{"formula": "HfScZn2", "sg": "Fm-3m", "case": "fixed HfTiZn2 cell", "xc": "DFT (PBEsol)", "intrinsic resistivity at 300 K [μΩ·cm]": 38}